First-principles data

compound & symmetry & functional & density of states within about 0.4 eV of the Fermi level [states/eV per atom] & spin polarisation near the Fermi level [%] & largest spin moment on one atom [μB] \\
\hline
cubic C4 Cr1 Nb3 & Pm-3m & BEEF-vdW & 0.401 & 4.58 & 2.100 \\
trigonal Gd1 In3 Yb2 & P-3m1 & LDA & 3.927 & -16.84 & 6.941 \\